First-principles data

| formula | space group | system | functional | maximum spin magnetic moment on a single atom [μB] |
|---|---|---|---|---|
| RbNa2NiO2 | I4/mmm | (100) surface, 9.3 Å film | r2SCAN+rVV10 | 0.861 |